Computed values

[GGA-PBEsol] otherwise hydrogen-terminated Si(110) surface, band of the umbrella of CH3 bonded to Si (one mode per cell) at the reacting site after the step SiH3CH3(g) → SiH2CH3* + H* (at two bonded surface atoms (bare Si and bare Si)), in-plane cell area of 1.3 nm² (remark: the product may have lower forms): harmonic vibrational wavenumber ν̃ = 1205 cm-1
[r2SCAN+rVV10] 180° domain boundary on (11-20) in wurtzite ZnO, armchair inversion domain wall, biaxial strain of -2% normal to the polar axis (remark: not checked against measurements; small changes of the gap are unreliable): calculated band gap (of a single domain, on the supercell's k-mesh) = 1.19 eV, calculated band gap (with the walls, on the supercell's k-mesh) = 1.19 eV, ΔE_VBM relative to a single domain = 0.04 eV, CBM relative to the single-domain CBM = 0.04 eV
[r2SCAN+rVV10] Si3N4(0001) (β phase, NH2: 6.0 nm⁻², NH: 6.0 nm⁻²), Mo atom (in F5Mo; bonded to 5 F, and to N of the surface) of the adsorbed product of the step N-H* + MoF6 → N-MoF5* + HF, adsorbate coverage of 0.67 per nm² (remark: the product may have lower forms): shortest Mo–F bond = 1.88 Å, length of the longest molybdenum–fluorine bond = 1.91 Å, d(Mo–N_surf) = 1.77 Å, Δz above the uppermost heavy atom of the adsorbate-free surface = 1.7 Å
[optB88-vdW//rev-vdW-DF2] reaction Ir(cod)Cp(g) + 13 NH3(g) → Ir(s) + 13 HCN(g) + 43/2 H2(g), cod: 1,5-cyclooctadiene (remark: this method missed its lab check, putting depositions too far uphill): electronic reaction energy ΔE_r = 25.93 eV, reaction free energy at 200 °C with each gas at 1 bar = 7.56 eV, reaction free energy at 300 °C with each gas at 1 bar = 4.77 eV, reaction free energy at 400 °C with each gas at 1 bar = 1.93 eV
[harmonic transition-state theory on r2SCAN+rVV10//rev-vdW-DF2] the reaction Mo((CH3)3CN)2(N(CH3)2)N* + H* → Mo((CH3)3CN)2N* + HN(CH3)2* on Mo/N-terminated β-Mo2N(001) (remark: the same calculation in rev-vdW-DF2 missed its lab check on barriers; the program warned about an electronic state): log10 k_fwd (s⁻¹ per site, unit coverages) at 200 °C = -4.5, log10 k_fwd (s⁻¹ per site, unit coverages) at 300 °C = -1.3, log10 k_fwd (s⁻¹ per site, unit coverages) at 400 °C = 0.9, lg(k_rev/s⁻¹) at 300 °C, site-normalised, unit coverages = 3.9
[ωB97M-V//ωB97X-D3(BJ)] gas-phase dissociative electron attachment e⁻ + NiCl2(OMe2) → NiCl(OMe2)⁻ (as loosely held pieces) + Cl (remark: not checked against measurements; a ground state's spin is unsure): 0 K thermochemical threshold energy = 3.07 eV
[scalar-relativistic PBE0] isolated neutral B–Bi atom pair, lowest electronic state found, relative to the separated-atom limit (remark: not checked against measurements): V(r = 0.2 Å) = 6616.4 eV, V(r = 0.25 Å) = 4131.9 eV, V(r = 0.3 Å) = 2728.3 eV, V(r = 0.35 Å) = 1859.7 eV, V(r = 0.4 Å) = 1311.0 eV, V(r = 0.45 Å) = 953.5 eV
[transition-state theory on optB88-vdW//r2SCAN+rVV10] clean (111) facet of Cu, reaction HfCp(NMe2)3 → C11H22HfN3* + H* (by C-H scission; HfCp(NMe2)3 = (cyclopentadienyl)tris(dimethylamido)hafnium) at a full inhibitor layer of 3-hexyne (bound by hexyne → C6H9* + ½ H2; 2.7 per nm²), 1.48 nm² supercell, gas pressure 10 Pa (remark: not checked against measurements; an unconfirmed saddle; the inhibitors move aside, over an unknown barrier; with estimated vibrations): Arrhenius activation energy for reaction from the adsorbed state (250 °C) = 1.64 eV, log10 of the forward rate constant from the adsorbed state (s⁻¹) at 250 °C = -3.1, log10 of the fraction of impinging molecules that react at 250 °C = -12.9
[ωB97M-V/SMD//B3LYP-D4 with 12 explicit outer waters] [NiF2(H2O)4] dissolved in water, triplet state, octahedral geometry: total IAO charge on the outer water molecules = 0.00 e
[r2SCAN ΔSCF on r2SCAN+rVV10 geometries] uncovered (0001) face of ruthenium, C atom (in C4H4S; bonded to H and 2 C, and to Ru of the surface; one of 2 alike) of reacted thiophene (rearranged), adsorbate coverage of 0.99 per nm² (remark: its lab check passed, but had no case like this; other products may be lower): C 1s core-level binding energy relative to E_F (calibrated against one experimental peak) = 284.11 eV
[LAK on r2SCAN geometries] amorphous multicomponent oxide with In, Ga and Zn cations in a mole ratio of 10:1:1, In atom (bonded to 5 O and 1 H; to 6 O without the defect; 2.14 Å from the defect) at an O vacancy holding one H (charge -1; as H on metal; the missing O was bonded to 4 In; nearest metals In at 2.2 Å, In at 2.2 Å, In at 2.2 Å, In at 2.3 Å and In at 3.6 Å) (remark: such values missed their lab check, which had only other elements; a learned potential made the glass; it may ionize in a larger cell; metals trap two of the electrons, and in HSE06 such forms are almost never as stable as charge +1): indium-115 quadrupolar coupling C_Q = 227 MHz
[r2SCAN with semicore states] amorphous In-Ga-Zn oxide (In:Ga:Zn = 4:1:1), In atom (bonded to 5 O at 2.04 to 2.36 Å), defect-free, quenched sample 3 (remark: such values missed their lab check, which had only other elements; a learned potential made the glass): indium-115 quadrupolar coupling C_Q = -314 MHz